Computed values

PET-OMat-S (machine-learned potential) run on SnSiGe2 [No. 160], -0.5% equibiaxial strain in (10-10) finished: energy relative to the unstrained cell = 0.526 meV/atom, mean in-plane stress, positive in tension = -0.628 GPa
rigid-ion Morse (force field) run on GeSi2O6 [C222], +0.75% biaxial strain in the (001) plane finished: energy relative to the unstrained cell = 0.682 meV/atom, mean in-plane stress, positive in tension = 0.973 GPa
EAM (force field) run on TaMo [Cmmm], -0.8% biaxial strain in the (001) plane finished: energy relative to the unstrained cell = 2.553 meV/atom, mean in-plane stress, positive in tension = -3.120 GPa
SevenNet-l3i5 (machine-learned potential) run on CdMnSeTe [No. 8], under uniaxial strain of +0.75% in the [100] direction finished: energy relative to the unstrained cell = 0.177 meV/atom, uniaxial stress, positive in tension = 0.244 GPa
PBEsol run on Sn2GeSe3 [P-3m1], +1.5% biaxial strain in the (10-10) plane finished: energy relative to the unstrained cell = 3.265 meV/atom, mean in-plane stress, positive in tension = 1.445 GPa
MACE-MPA-0 (machine-learned potential) run on CoNi3B2 [C2], -1.2% biaxial strain in the (100) plane finished: energy relative to the unstrained cell = 2.950 meV/atom, mean in-plane stress, positive in tension = -4.502 GPa
Stillinger-Weber (force field) run on Cd2Zn3S3Te2 [No. 160], (11-20)-plane biaxial strain: +1%, cell clamped out of plane finished: energy relative to the unstrained cell = 2.740 meV/atom, mean in-plane stress, positive in tension = 1.687 GPa
BLYP run on CdSiMoO6 [No. 149], under uniaxial strain of +1.2% in the [1-100] direction finished: energy relative to the unstrained cell = 0.929 meV/atom, uniaxial stress, positive in tension = 2.006 GPa